| crystal | space group | method | Drude plasma frequency [eV] | square root of the mean-square Fermi velocity [×10⁵ m/s] | ρ$_{0λ}$ product [×10⁻¹⁶ Ω m²] | lowest plasma frequency ω$_p$ [eV] | maximum Drude plasma frequency [eV] | ρ$_{0λ}$ along the best axis [×10⁻¹⁶ Ω m²] |
|---|---|---|---|---|---|---|---|---|
| CaAl2 | Imma | DFT-r2SCAN | 3.37 | 5.69 | 26.4 | 2.51 | 3.90 | 21.4 |
| Ti$_2$O$_3$F | Pmn2$_1$ | r2SCAN+U | 1.57 | 2.11 | 42.2 | 0.15 | 2.69 | 14.4 |
| CoInSn | Fddd | DFT-r2SCAN | 3.24 | 3.81 | 19.2 | 3.10 | 3.36 | 17.9 |
| LaIr$_2$Zn$_4$ | P4$_2$/mnm | DFT-r2SCAN | 4.52 | 6.34 | 16.4 | 4.11 | 5.25 | 12.3 |
| Pa | I4/mmm | DFT-r2SCAN | 8.63 | 5.70 | 4.02 | 8.35 | 9.16 | 3.98 |
| YZrCu | Cmcm | DFT-r2SCAN | 3.24 | 3.51 | 18.7 | 1.91 | 4.01 | 13.2 |
| BaYPt$_2$P$_2$ | P-3m1 | DFT-r2SCAN | 3.87 | 8.02 | 26.9 | 0.63 | 4.72 | 18.1 |
| Ba3Au2 | R-3c | DFT-r2SCAN | 1.99 | 3.28 | 42.9 | 1.84 | 2.27 | 34.8 |